Computed values

crystal	system	functional	remark	ΔE_ads (negative means binding) [eV]
CoCp(CO)2 adsorbed on bare Pt(111)	coverage 0.94 per nm², intact	vdW-DF2	the same calculation in r2SCAN+rVV10 missed its lab check	-1.74